Computed values

Formula  Symmetry  System  Functional  Result  measured
NbNi₆Al  P6₃/mmc  -  DFT-r2SCAN  magnetic moment per atom 0.0 μB per atom  -
Li₂Cu₂SiTe₃Se  Pnma  -  DFT-r2SCAN  incompressibility 42 GPa  -
NiSi₄B₂₈As₃₀  Cm  -  DFT-r2SCAN  calculated electronic band gap 1.0 eV  -
Li₂Ba₂AgAsTe₂  P6₃/mmc  -  r²SCANh  atomic volume 30 Å³/atom  -
SbF3  Ama2  -  optB86b-vdW  formation enthalpy -2.4 eV per atom  formation enthalpy = -915.5 kJ/mol (orthorhombic, 298 K)
W3MoAl8  C222  -  r²SCAN, from the Fermi surface  mean plasma energy ħω_p 3.42 eV  -
ordered Hf₀.₅Ti₀.₅O₂(001) surface  C2/m  on: cation  DFT-r2SCAN  adsorption energy of H₂O at a cation site -0.88 eV; adsorption energy of NH₃ at a cation site -1.12 eV; adsorption energy difference (H₂O minus NH₃) at a metal or metalloid cation site 0.24 eV  -
KLiCuPO₄  P2₁2₁2  -  DFT-HSE06  formation enthalpy -2.0 eV per atom  -